Simulation summary

| Formula | Symmetry | Functional | Remark | Result |
|---|---|---|---|---|
| TmCuSn | P63/mmc | r²SCAN | - | Tm 5d PDOS at E_F (states/eV/Tm atom) 0.53; Cu 3d PDOS at E_F (states/eV/Cu atom) 0.088; Sn 5s PDOS at E_F (states/eV/Sn atom) 0.009; Sn 5p PDOS at E_F (states/eV/Sn atom) 0.16 |
| HfCrP | P-62m | r²SCAN | metallic, and in good metals electrons carry most of the heat | Pugh's ratio B/G 1.49; P-wave velocity V_P 5.66 km s⁻¹; v_t 3.37 km s⁻¹; mean sound speed 3.73 km s⁻¹; T_D 453 K; κ_L,min 1.1 W/m-K |
| Ta3Ir4Al | P4/mmm | r²SCAN | - | Ta 5d PDOS at E_F (states/eV/Ta atom) 0.91; Ir 5d PDOS at E_F (states/eV/Ir atom) 0.32; Al 3p PDOS at E_F (states/eV/Al atom) 0.10 |
| Ta2MnNi9 | P4/mmm | r²SCAN | - | Ta 5d PDOS at E_F (states/eV/Ta atom) 0.24; Mn 3d PDOS at E_F (states/eV/Mn atom) 0.025; Ni 3d PDOS at E_F (states/eV/Ni atom) 0.096 |
| MoAs2S | C2/m | r²SCAN | - | CIELAB lightness 73; redness (a*) -2; b* value 0.00; CIE 1976 a,b chroma 2 |
| La6CmO12 | R-3 | r²SCAN | - | local magnetic moment on Cm 4.64 μ_B |
| Ti5Si2Sb2 | Cmce | r²SCAN | - | ρλ along the worst axis 38.0 ×10⁻¹⁶ Ω m² |
| KSb(NO3)F3 | Pbca | r²SCAN | - | 2p-projected electron count per N site in the occupied bands 1.8; normalized first moment of the occupied N 2p projected density of states about the VBM -7.70 eV; 2p-projected electron count per O site in the occupied bands 4.5; normalized first moment of the occupied O 2p projected density of states about the VBM -3.12 eV; 2p-projected electron count per F site in the occupied bands 5.6; normalized first moment of the occupied F 2p projected density of states about the VBM -3.43 eV |